Computed values

Cd4ZnHgSe5Te (space group Cm) by HSE06 → mean bond length at the Zn site for 4-fold coordination 2.562 Å, mean bond length at the Hg site for 4-fold coordination 2.723 Å
Cd3MgZn2Se5Te (space group Cm, #8) by HSE06 → mean bond length at the Zn site for 4-fold coordination 2.559 Å, mean bond length at the Mg site for 4-fold coordination 2.593 Å
ZnCd7S8 (space group Cm, #8) by PBEsol → mean bond length at the Zn site for 4-fold coordination 2.373 Å, mean bond length at the Cd site for 4-fold coordination 2.520 Å
BaMgAu2Zn (space group C2, #5) by r2SCAN → mean bond length at the Zn site for 4-fold coordination 2.681 Å
Li4ZnCdGe2S8 (space group Amm2, #38) by r2SCAN → mean bond length at the Zn site for 4-fold coordination 2.386 Å
NaAgZn2In2S6 (space group Pm, #6) by PBEsol → mean bond length at the Zn site for 4-fold coordination 2.336 Å
Mg4Zn3CdTe8 (space group C2, #5) by HSE06 → mean bond length at the Zn site for 4-fold coordination 2.676 Å, mean bond length at the Cd site for 4-fold coordination 2.817 Å
Ag4ZnCdAl2Te8 (space group C2, #5) by r2SCAN → mean bond length at the Zn site for 4-fold coordination 2.655 Å, mean bond length at the Cd site for 4-fold coordination 2.814 Å